Calculated properties

At the PBEsol+DMFT level, neutral Li_i in monoclinic Na2Te3Mo3O16 in C2 (supercell of 24 atoms) shows a highest long-lived on-site d-electron moment in the paramagnetic (PM) phase of 0.710 μB and a largest instantaneous d-shell moment m_inst of 1.636 μB.
At the PBEsol+DMFT level, ScNi4Au in F-43m shows a highest long-lived on-site d-electron moment in the paramagnetic (PM) phase of 0.174 μB and a largest instantaneous d-shell moment m_inst of 1.012 μB.
At the PBEsol+DMFT level, Mg_Mn in cubic Ir7Mn4Ge6 in Im-3m (substituted fraction x = 1/8) (remark: not the ground state) shows a highest long-lived on-site d-electron moment in the paramagnetic (PM) phase of 3.875 μB and a largest instantaneous d-shell moment m_inst of 3.984 μB.
According to PBEsol+DMFT, a neutral Mn vacancy (next to 6 Mn) in Nb3Mn8Si in P3m1 (36-atom cell) has a highest long-lived on-site d-electron moment in the paramagnetic (PM) phase of 1.911 μB and a largest instantaneous d-shell moment m_inst of 2.738 μB.
At the PBEsol+DMFT level, half-Heusler RhZrSb shows a highest long-lived on-site d-electron moment in the paramagnetic (PM) phase of 0.016 μB and a largest instantaneous d-shell moment m_inst of 1.169 μB.
According to PBEsol+DMFT, the (100) surface of CaCo2P2 in P4/nmm (3.8 Å film) has a highest long-lived on-site d-electron moment in the paramagnetic (PM) phase of 0.630 μB, a largest instantaneous d-shell moment m_inst of 1.485 μB and an effective mass enhancement of 1.769.
At the PBEsol+DMFT level, neutral V_Ga (site 1 of 2) in tetragonal Ga2CuRh4Mn in P4/mmm (supercell of 32 atoms) (remark: not the ground state) shows a highest long-lived on-site d-electron moment in the paramagnetic (PM) phase of 3.795 μB and a largest instantaneous d-shell moment m_inst of 3.931 μB.
At the PBEsol+DMFT level, tetragonal Nb3TaBaO6 in I4/mmm shows a highest long-lived on-site d-electron moment in the paramagnetic (PM) phase of 0.162 μB, a largest instantaneous d-shell moment m_inst of 1.542 μB and an effective mass enhancement of 1.099.